Q: What does HSE06 ΔSCF on r2SCAN+rVV10 geometries give for a C atom (in C5HF6O2; bonded to 3 F and C; C-F 1.32 to 1.41 Å, C-C 1.56 Å) of reacted hexafluoroacetylacetone (enol) (split into C5HF6O2 (on Hf and O) and H (on O)) on bare monoclinic HfO2(001) (coverage 0.95 per nm²) (remark: not checked against measurements; the surface is metastable, as it has a lower form; other products may be lower; less sure, as electrons probably drifted into a level that the hole pulls down)?
A: The ΔBE(C 1s) vs. Hhfac(g) (C bonded to 3 F and C, heavy neighbors at 1.32, 1.34, 1.35, 1.54 Å) is -1.51 eV.

Task: estimate the r2SCAN ΔSCF on r2SCAN+rVV10 geometries result for a C atom (in C2H2; bonded to H and C, and to C of the surface) of reacted C2H2 (turned into C3H5 (with CH3 from the slab, on Si)) on α-cristobalite SiO2(101) surface with 2.4 OSi(CH3)3 and 2.4 OH groups per nm² (at a coverage of 0.61/nm²) (remark: not checked against measurements; one of several forms of this termination; other products may be lower).
Answer: C 1s core-electron binding energy shift (ΔCEBE) from the C with bonded neighbours H and C in C2H2 vapour -2.09 eV, C 1s initial-state CLS relative to the C bonded to H and C in the free C2H2 molecule -0.24 eV and C 1s final-state shift referenced to the C bonded to C and H in C2H2(g) -1.85 eV